DFT results

According to r2SCAN+rVV10 shifted to the HSE06 gap, SrHg₂Cl₆ (space group C2/m, No. 12) has a direct absorption onset at α = 1 μm⁻¹ of 3.55 eV, a calculated blueshift of the absorption onset from the bandgap of 0.11 eV, a direct absorption onset at α = 10 μm⁻¹ of 4.07 eV, a direct absorption coefficient at 589 nm of 0.00 per μm and an ideal solar cell efficiency for a 0.5 μm thick absorber with direct absorption only of 1.0 %.
At the r2SCAN+rVV10 level, Tl₂TiCl₅F (space group I4mm, No. 107) shows a thallium electric field gradient (Vzz) of 4.11 ×10²¹ V/m², an electric field gradient asymmetry η at the thallium nucleus of 0.01, a titanium electric field gradient (Vzz) of -5.17 ×10²¹ V/m², an electric field gradient asymmetry η at the titanium nucleus of 0.00, a Ti quadrupolar coupling constant CQ (absolute value) of 30.9 MHz and a highest ν_NQR(Ti) of 6.61 MHz.
According to DFT (r2SCAN), Zr₃TaFe₈ (space group R3m, No. 160) has a 4d-projected local density of states at the Fermi level per eV per zirconium atom of 0.55, a 5d-projected local density of states at the Fermi level per eV per tantalum atom of 0.84 and a 3d-projected local density of states at the Fermi level per eV per iron atom of 0.45.
At the r2SCAN+rVV10 level, Bi₂Sn₂Te₅ (space group P-3m1, No. 164) shows an ε2 at 0.5 eV excluding the intraband (Drude) term of 26, an ε2 at 0.75 eV excluding the intraband (Drude) term of 27, an ε2 at 1 eV excluding the intraband (Drude) term of 29, an ε2 at 1.25 eV excluding the intraband (Drude) term of 33, an ε2 at 1.5 eV excluding the intraband (Drude) term of 34 and an ε2 at 2 eV excluding the intraband (Drude) term of 37.
At the hybrid DFT (HSE06) level, NiIn6Bi2 (space group P-62m) shows a bandgap calculated with spin–orbit coupling (SOC) of 0.00 eV.
According to DFT (r2SCAN), Mg₂Hf₂Zr (space group I4/mmm, No. 139) has an average net Bader charge per Mg atom of 0.88 e, an average net Bader charge per Hf atom of -1.18 e and an average net Bader charge per Zr atom of 0.60 e.
According to DFT (r2SCAN), MgCoSn3 (space group C2/m) has a number of 3d electrons per cobalt atom in filled states of 8.1, a Co 3d-band center vs. EF (occupied states) of -1.36 eV, a number of 5s electrons per tin atom in filled states of 1.6, a Sn 5s-band center vs. EF (occupied states) of -7.06 eV, a number of 5p electrons per tin atom in filled states of 2.7 and a Sn 5p-band center vs. EF (occupied states) of -3.14 eV.
According to r2SCAN+rVV10, C₁₂H₁₀Br₂N₂Zn (space group P-1, No. 2) has an elastic constant C11 of 15.4 GPa, an elastic constant C12 of 8.5 GPa, an elastic constant C13 of 9.6 GPa, an elastic constant C22 of 20.8 GPa, an elastic constant C23 of 9.0 GPa and an elastic constant C33 of 24.2 GPa.